Computed values

With MACE-MPA-0 (machine-learned potential), we obtain for Sr3GeSe (P3m1) a lowest optical phonon at the zone centre (negative if imaginary) of 34.54 cm⁻¹.